Computed values

formula; theory; N–H distance in the transition state, breaking bond [angstrom]; TS imaginary mode frequency with a frozen slab (absolute value) [cm^-1]; net Bader charge of the adsorbate at the transition state [e]; zero-point energy correction to the forward activation energy [eV]
bond-breaking step that turns adsorbed CHNHC into adsorbed CHNC plus hydrogen adatom on Co/Si-terminated CoSi2(110); rev-vdW-DF2; 1.51; 1013; -2.09; -0.21